PBEsol predicts that AgGaSeTe (P3m1, #156) has a formation energy per atom of -0.15 eV/atom.